DFT results

| crystal | space group | case | method | V/N [Å³/atom] |
|---|---|---|---|---|
| orthorhombic ZnGdRbO3 | Cmcm | - | DFT-r2SCAN | 17.5 |
| orthorhombic Cu2AgSbS4 | Pmn21 | - | optB86b-vdW | 20.9 |
| monoclinic Cr11Mo5 | Pm | treated as non-magnetic | r2SCAN+rVV10 | 12.7 |
| orthorhombic Hg2PbO4 | Pbam | - | DFT-HSE06 | 14.7 |